DD-PBE0 on HSE06 geometries gives sulfur substituting for nitrogen in beta-Si3N4 (charge -2, spin 1/2, on the N site with 3 Si at a mean 1.74 Å, about C1 symmetry, nucleus: Si with 3 N at 1.79 to 1.80 Å and 1 S at 2.21 Å, with the most spin) (remark: this charge is never the stable one; the isotropic part lacks core polarization) a ²⁹Si isotropic hyperfine coupling constant of -443 MHz and an anisotropic HF interaction constant b for ²⁹Si (defined by A∥ = a + 2b) of -33.7 MHz. r2SCAN + Landauer transport predicts that a Σ = 5 (310)/[001] symmetric tilt grain boundary of FCC Cu (remark: this method missed its lab check) has a specific resistance of 0.153 fΩ m², a R̄ of 14.9 % and an areal Landauer conductance of 0.9739 ×10¹⁵ S/m². ωB97M-V/SMD//B3LYP-D4 with 12 explicit outer waters and a learned potential's vibrations gives the aqueous conversion of [Ce(SO4)(H2O)7]⁺ (dodecahedral, doublet, ligand bound by 1 sulfuryl O) to [Ce(SO4)(H2O)8]⁺ (capped square antiprismatic, doublet, ligand bound by 1 sulfuryl O) (balanced by liquid water; ligand, in any protonation state: sulfate) (remark: not checked against measurements; unsure by about 10 kJ/mol) a ΔG° at 25 °C of 3.0 kJ mol⁻¹. PBE0-D3(BJ)/SMD//B3LYP-D4 gives the aqueous etch step in which HF2⁻ breaks the Si-O bond of the Al-silicate cluster Si(OH)3-OAl(OH)2(H2O) (microsolvated by 3 extra waters, 1 mol/L etchant, associative route) (remark: this method missed its lab check; includes the metal's uptake of water; the metal may hold too few waters; forms with a further bridge, which can be much lower, were left out) a ΔG of the reactant complex vs. separated reactants (25 °C) of -25.5 kJ mol⁻¹, a Gibbs free energy of the first transition state (Si-F bond formation and H transfer) relative to the separated reactants at 25 °C of 31.7 kJ mol⁻¹, a Gibbs energy change from the separated reactants to the first intermediate (adduct) at 25 °C of 20.5 kJ mol⁻¹, a TS2 free energy vs. free reactants (3 H transfers, 25 °C) of 27.7 kJ mol⁻¹, a relative Gibbs energy of the adduct INT2 (25 °C, separated reactants as zero) of 1.7 kJ mol⁻¹ and a ΔG‡ for Si-O bond cleavage via TS3 measured from the separated reactants at 25 °C of 15.1 kJ mol⁻¹. a mean-field microkinetic model on rev-vdW-DF2 (worse than guessing on published processes) predicts that thermal ALD of RuAl on Al-terminated RuAl(100) from [RuCl2(CO)3]2, then AlCl3, then H2 (doses: 10 Pa for 2 s then 100 Pa for 10 s then 100 Pa for 10 s, with 5 s purges) (remark: this model missed its lab check; growth from the precursor alone may be false; the model has no sink for the precursor's carbon, so any that stays limits growth; no growth of RuAl, with solid C favoured; that may be false, as this functional puts deposition too far uphill; not yet steady) has a net Al atom uptake per ALD cycle at 300 °C of 0.00 atoms/nm² and a net Ru atom uptake per ALD cycle at 300 °C of 0.089 atoms/nm². rev-vdW-DF2//r2SCAN+rVV10 gives Hf(OMe)4 adsorbed on Si0.5Ge0.5(100)-(2×1), with one H on each dimer atom (coverage 0.82 per nm², reacted: its Hf on 1 Ge, 1 of its O on 1 Si, inserted into a surface bond, and in the surface 1 Ge-Si bond opened) (remark: not checked against measurements; one random arrangement of the alloy; counts from the monomer, though the vapour can be largely dimers; other products may be lower) a reactive adsorption energy from the gas (negative if exothermic) of -0.49 eV. ωB97M-V//ωB97X-D3(BJ) gives the gas-phase reaction Ca(OH)⁻ → Ca + OH⁻ (remark: not checked against measurements) a ΔE of dissociation at 0 K of 3.03 eV. r²SCAN gives ZrO2:Sc (6.25 cat%) in the monoclinic P21/c phase with compensating V_O on 1.56% of sites (coherent with the (001) plane of the polar phase at 0% biaxial strain, in its own most stable orientation, one SQS supercell (Zr30Sc2O63)) (remark: not checked against measurements) a smallest pseudocubic lattice constant of 5.071 Å, a pseudocubic lattice parameter bpc, with apc ≤ bpc ≤ cpc of 5.276 Å and a pseudocubic long-axis length of 5.315 Å. r2SCAN-D4/SMD//B3LYP-D4 with 12 explicit outer waters predicts that the reaction of [Cu(H2O)4]⁺ with HS⁻ in water yielding dissolved [Cu(HS)(H2O)] plus 3 H2O (ligand, in any protonation state: sulfide) (remark: the same calculation in ωB97M-V/SMD missed its lab check; the method's mean absolute error on like measurements is 1.9 log units) has a log₁₀ K_bind (25 °C) of 12.2. r²SCAN gives polar orthorhombic (Pca21) HfO2 with Mg on 6.25% of the cation sites and compensating vacancies on 3.12% of the O sites ((001) film at 0% biaxial strain, one quasi-random Hf30Mg2O62 cell, single domain, axis 1 the long one and 3 along the polarization as counted from fluorite) (remark: not checked against measurements) a d33,eff of a clamped film along the film normal of -1.85 pm/V. r2SCAN-D4//ωB97X-D3(BJ) predicts that the gas-phase dissociative ionization e⁻ + Ru(PhEt)(C4H6) → Ru(C4H6) + PhEt⁺ + 2 e⁻ (PhEt: ethylbenzene, ligand: butadiene) (remark: not checked against measurements) has a 0 K thermochemical limit for the reaction of 11.61 eV. HSE predicts that the Σ75 (7-51)[11-2] symmetric tilt grain boundary in diamond-cubic C (remark: not checked against measurements) has a specific grain boundary energy of 3.112 J m-2. BEEF-vdW on rescaled rev-vdW-DF2 geometries predicts that stepped Ru(10-15) with one Ru atom at a depth of 2.3 Å replaced by Al (remark: the same calculation in rev-vdW-DF2 missed its lab check on pure metals) has a substitutional energy of Al at the Ru site (μ_Al and μ_Ru from the pure solids) of -1.11 eV and an energy of segregation from the corresponding site 3.9 Å deep to this site (negative if favorable) of -0.31 eV. HISS predicts that a regular Zn-O bond near the interface of amorphous HfO2 on amorphous InGaZn4O7 (0.2 Å into the amorphous HfO2 from interface 1, total charge 0, reaction: Zn-O + H2 → Zn-H + H-O) (remark: one path at one site in one model; an end point may not be fully relaxed; the reactants have a lower arrangement; not checked against measurements) has an initial-state energy relative to the isolated neutral site and gas-phase H2 of 1.94 eV. PBEsol on r2SCAN geometries predicts that Ru on Ti's site in amorphous TiN (mean over sites) (remark: not checked against measurements; a learned potential made the glass; only 2 sites gave a value; sites were chosen for an easy hop of the host's atom) has a dopant–vacancy pair binding energy, adjacent Ti vacancy, positive if attractive of -0.18 eV. rev-vdW-DF2 predicts that H2(ads) → 2 H(ads) on Mo(110) with 10.7 preadsorbed F atoms per nm² (in-plane cell area 1.12 nm²) (remark: this method missed its lab check on clean surfaces' barriers; the layer has a lower arrangement that the search missed) has a reverse Ea relative to isolated adsorbed products of 1.13 eV, a transition-state energy referenced to the vapour-phase reactant of -0.01 eV and a change in transition-state energy from the clean surface, with both energies relative to the gas of 0.32 eV.